With r²SCAN, we obtain for monoclinic Rb2ZrCl2Br4 in C2/m (+2% uniaxial strain along [010], other dimensions held) an elastic strain energy of 1.085 meV per atom and a σ_uniaxial (tensile > 0) of 0.498 GPa.

With GGA-PBEsol, we obtain for trigonal Ga3Al3P5As in P3m1 a V/N of 20.7 Å³/atom.

Calculations on cubic ScPdNi4 in F-43m (-3% uniaxial strain along [110]) with GGA-PBEsol yield a V/N of 12.2 Å³/atom.

With r²SCAN, we obtain for tetragonal ordered In0.4Ga0.4Al0.2P in I-4m2 a compression modulus of 80 GPa.

Calculations on KRbCrH5 in Pmmm with GGA-PBEsol (remark: not the ground state) yield a ΔE_f of -0.11 eV atom⁻¹.

Calculations on trigonal CaLaGa2Si2 in P-3m1 with HSE yield a V/N of 22.2 Å³/atom.

Calculations on cubic Ta in Im-3m (+2.4% uniaxial strain along [111]) with GGA-PBEsol yield a resistivity–mean free path product in the basal plane of 4.177 10⁻¹⁶ Ω m², a ρ_0λ along c of 4.057 10⁻¹⁶ Ω m², an elastic strain energy of 5.681 meV per atom and a σ_uniaxial (tensile > 0) of 4.428 GPa.

With PET-OMat-S (machine-learned potential), we obtain for hexagonal HfPt6Si4 in P-6m2 a compression modulus of 188 GPa.

Calculations on Mo4Cu in P-1 with HISS yield a density of states within about 0.4 eV of the Fermi energy of 0.597 states/eV per atom.

With HSE, we obtain for ScNb2B6 in P6/mmm (remark: without LO-TO splitting) a maximum zone-center phonon frequency (no LO-TO splitting) of 843 1/cm.

Calculations on WC-type NbN (-3% uniaxial strain along [11-20], other dimensions held) with r²SCAN yield a lowest zone-centre optic mode frequency (negative when imaginary) of 540.9 1/cm.

With HSE, we obtain for tetragonal ordered Hf0.5Zr0.5VSi in I4mm a V/N of 16.0 Å³/atom.

Calculations on rhombohedral La4Mg3Ga in R-3m (+1.5% uniaxial strain along [1-100]) with HSEsol yield a computed band gap E_g of 0.00 eV.

With HSE, we obtain for monoclinic Na2AgAuF4 in Pm (remark: doubtful: it includes the strain energy of another functional's geometry) an enthalpy of mixing ΔH_mix from the P21/m end members NaAgF2 and NaAuF2 of 20.71 meV per atom.

Calculations on orthorhombic TiO3 in Cmcm with rVV10 (remark: doubtful) yield an electron band mass of 3.08 mₑ.

With GGA-PBEsol, we obtain for tetragonal ordered GaP0.25As0.25Sb0.5 in I-4 a V/N of 24.7 Å³/atom.

With HSE, we obtain for tetragonal SrAu2CuSn in I-4m2 (remark: without LO-TO splitting) a maximum zone-center phonon frequency (no LO-TO splitting) of 142 1/cm.

Calculations on monoclinic LuWO4 in P2/c (at 15 GPa) with GGA-PBEsol (remark: without LO-TO splitting) yield a maximum zone-center phonon frequency (no LO-TO splitting) of 878 1/cm.

Calculations on rhombohedral PbSnSSe in R3m with PBE0-1/3 yield a V/N of 26.9 Å³/atom.

With r²SCAN, we obtain for monoclinic ordered LuTa0.5Nb0.5Se4 in C2 a highest zone-center phonon frequency of the computed cell of 278.7 1/cm and an enthalpy of mixing ΔH_mix from the C2/c end members LuNbSe4 and LuTaSe4 of -0.133 meV per atom.

With r²SCAN, we obtain for monoclinic Ba6STeSe4 in C2/m (remark: without LO-TO splitting) a maximum zone-center phonon frequency (no LO-TO splitting) of 183 1/cm.

With r²SCAN, we obtain for Mg2GeO4 in Cmc21 a reciprocal of the direction-averaged inverse hole effective mass of 1.765 mₑ.

With GGA-PBEsol, we obtain for tetragonal LiAgZnSiSe4 in I-4 a V/N of 22.7 Å³/atom.

Calculations on tetragonal WPtHg in P4/nmm with HISS (remark: without LO-TO splitting) yield a maximum zone-center phonon frequency (no LO-TO splitting) of 232 1/cm.

With PET-OMat-S (machine-learned potential), we obtain for LiSrBi in P4/nmm a Voigt–Reuss–Hill shear modulus of 20.81 GPa, an isotropic Young's modulus in the Voigt–Reuss–Hill (VRH) scheme of 50.31 GPa, a C11 of 62.62 GPa, a C12 of 12.43 GPa, a C13 of 18.49 GPa and a C33 of 38.92 GPa.

Calculations on rhombohedral AuInSe2 in R3m with PET-MAD-S 1.6 (machine-learned potential) yield a V/N of 22.8 Å³/atom.

With DFT-LDA, we obtain for orthorhombic ordered LiBa0.5Sr0.5P in Imm2 (remark: doubtful) an electron band mass of 0.41 mₑ.

Calculations on orthorhombic ordered BaSi0.5Ge0.5 in Amm2 with MS2 (remark: doubtful) yield a mean magnitude of the group velocity on the Fermi surface of 2.829 10⁵ m/s.

Calculations on trigonal Ga4Al2AsSb5 in P3m1 with r²SCAN yield a V/N of 28.1 Å³/atom.

Calculations on YHOSe in P21/m (-1.5% biaxial strain in the (001) plane) with HSE yield a computed band gap E_g of 2.97 eV.

Calculations on hexagonal PtSn with r²SCAN (remark: without LO-TO splitting) yield a maximum zone-center phonon frequency (no LO-TO splitting) of 187 1/cm.

Calculations on cubic KSrIrH6 in F-43m with HSE12 yield a computed minimum direct band gap of 5.019 eV.